DFT results

rigid-ion Morse (force field) gives monoclinic Zn$_{2}$SnGeO$_{6}$ [C2/m] a Hill-averaged shear modulus G$_{H}$ of 79.03 GPa, an isotropic Young's modulus in the Voigt–Reuss–Hill (VRH) scheme of 202.7 GPa, a highest Γ-point phonon frequency of the simulation cell of 867.1 cm-1, a mixing enthalpy with respect to C2/m ZnSnO$_{3}$ and C2/m ZnGeO$_{3}$ of 8.289 meV atom⁻¹, a ν$_{VRH}$ of 0.283 and a polycrystalline longitudinal sound velocity of 6.571 km/s. DFT (LDA) predicts that a (010)-oriented surface of monoclinic Ge$_{2}$STe [Cm] (8.0 Å film) has a computed minimum direct band gap of 0.802 eV.